body-centered cubic vanadium, scandium substitutional, 1 of 32 replaced by BEEF-vdW -> density of states within about 0.4 eV of the Fermi energy 1.679 states/eV per atom
FeTaZr2(1 1 0) surface in No. 99, film thickness 10.9 Å by HSE (remark: doubtful: it includes the strain energy of another functional's geometry) -> surface formation energy 1.76 J/m^2
Hf3Te2 in I4/mmm, Rh substituting for Hf (10-fold site), 1 in 15 by optB88-vdW -> density of states within about 0.4 eV of the Fermi energy 0.619 states/eV per atom
CaMg4Ag2 in P42/mnm, (001) surface, 11.3 Å film by HSE -> work function 3.69 eV
C3MoY3 in No. 63, neutral carbon vacancy (site 2 of 2), supercell size: 28 atoms, reference: pure elements by PET-OMAD-S (machine-learned potential) -> energy of formation 1.20 eV
Ru3AuAl4 in Pmmm, Co substituting for Ru (14-fold site), 1 in 12 by r²SCAN -> cell parameter a 3.079 angstrom, b-axis lattice constant 4.191 angstrom, length of lattice vector c 8.459 angstrom, mean dopant-site bond length (CN = 14) 2.766 angstrom, volumetric strain based on volume per atom -0.669 %
AlPt4Zn3 in No. 12, indium-for-zinc substitution (next to 4 Al and 8 Pt), 1 of 12 replaced by LDA (remark: doubtful) -> density of states within about 0.4 eV of the Fermi energy 0.190 states/eV per atom
BeMgP4Sn2 in No. 82 by r²SCAN -> bulk modulus B 71 GPa
AlCu6Li in No. 123 by r²SCAN -> mass density 7.266 g/cc, ⟨dNN⟩ 2.540 angstrom, average distance from Li to its 12 nearest neighbors 2.559 angstrom, average distance from Al to its 12 nearest neighbors 2.561 angstrom
NbPdSi(10-10) surface in No. 189, film thickness 3.7 Å by HSE12s (remark: doubtful: it includes the strain energy of another functional's geometry) -> surface formation energy 2.13 J/m^2
AsSZr(1 0 0) surface in No. 71, film thickness 3.6 Å by r²SCAN -> work function 3.94 eV
C2GeNb4Sb in No. 187 by GGA-PBEsol -> C33 279.8 GPa, C44 133.9 GPa, VRH Poisson's ratio 0.295, aggregate compressional wave velocity VP 6.199 km s⁻¹, polycrystalline shear wave velocity 3.341 km s⁻¹, θD from elastic constants 452.2 K
Ag4CuZn5(1 1 0) surface in No. 123, film thickness 8.3 Å by r2SCAN+SOC (remark: doubtful) -> density of states within about 0.2 eV of the Fermi energy 0.207 states/eV per atom
BaK2O9Ta3 in No. 164, zirconium-for-tantalum substitution (site 2 of 2), 1 of 6 replaced by LDA -> density of states within about 0.4 eV of the Fermi energy 0.117 states/eV per atom
AgAuPd2Sn4 in No. 10, neutral tin vacancy (next to 2 Ag, 1 Au and 3 Pd), 32 atoms per supercell by HISS -> density of states within about 0.4 eV of the Fermi energy 0.320 states/eV per atom
CaYZn4 in No. 71, neutral yttrium vacancy, supercell size: 24 atoms, reference: pure elements by r2SCAN+rVV10+SOC -> energy of formation 3.41 eV